Computed values

With SevenNet-0 (machine-learned potential), we obtain for ScRhNi₂ in P4/mmm, tetragonal (on the lattice of ScRhPt2) (remark: without LO-TO splitting) a highest zone-center phonon frequency of 176 cm-1.

Calculations on Ag₂Sn₃ in P-3m1, trigonal with HSEsol (remark: without LO-TO splitting) yield a highest zone-center phonon frequency of 125 cm-1.

Calculations on Zr₂CdC in P6₃/mmc, hexagonal with DFT-PBEsol (remark: without LO-TO splitting) yield a highest zone-center phonon frequency of 581 cm-1.

Calculations on Ba₂MgSe₂I₂ in I4/mmm, tetragonal (on the lattice of Ba2MgS2I2) with DFT (r2SCAN) (remark: without LO-TO splitting) yield a highest zone-center phonon frequency of 360 cm-1.